Calculated properties

Task: estimate the r2SCAN+rVV10 result for BiPoTl3 (P21/m, monoclinic).
Answer: formation energy -0.13 eV per atom

Q: What does r2SCAN meta-GGA give for BaGa2Ir2 (I4/mmm, tetragonal)?
A: The formation energy is -0.58 eV per atom.